{"formula": "2H-tungsten(IV) telluride", "sg": "P6_3/mmc", "case": "[0001] axis strained uniaxially by +1.6%", "xc": "DFT (LDA)", "remark": "without LO-TO splitting", "highest zone-center phonon frequency [cm-1]": 248}
{"formula": "Br5ClInLi2Rb", "sg": "P1", "case": "P = 1 GPa", "xc": "DFT-r2SCAN", "volume [Å³/atom]": 30}
{"formula": "BiCa2Sb2", "sg": "Immm", "xc": "HISS", "volume [Å³/atom]": 30}
{"formula": "BePb3S4", "sg": "C2/m", "xc": "DFT-r2SCAN", "bulk modulus [GPa]": 29}
{"formula": "GaLiO4Zn2", "sg": "I-42m", "xc": "DFT-PBEsol", "hole mass (harmonic mean over directions) [m_e]": 0.776, "shear modulus (Hill average) [GPa]": 41.75, "Young's modulus (Hill average) [GPa]": 111.9, "elastic constant C11 [GPa]": 140.7, "elastic constant C12 [GPa]": 98.02}
{"formula": "TaW4", "sg": "R-3m", "case": "+1% biaxial strain in the (11-20) plane", "xc": "HISS", "density of states within about 0.2 eV of the Fermi level [states/eV per atom]": 0.293, "energy relative to the unstrained cell [meV/atom]": 5.458, "mean in-plane stress, positive in tension [GPa]": 4.935}
{"formula": "AlB2-type yttrium diboride", "sg": "P6/mmm", "xc": "DFT-PBEsol", "density of states within about 0.4 eV of the Fermi level [states/eV per atom]": 0.352, "Drude plasma energy (mean over directions) [eV]": 5.282, "Drude plasma energy (in the basal plane) [eV]": 5.506, "Drude plasma energy (along c) [eV]": 4.803, "resistivity times mean free path, ρλ (mean over directions) [10⁻¹⁶ Ω m²]": 11.16, "resistivity times mean free path, ρλ (in the basal plane) [10⁻¹⁶ Ω m²]": 10.07}
{"formula": "Cd2CsMg2P3", "sg": "R-3m", "xc": "DFT-PBEsol", "formation energy [eV/atom]": -0.4}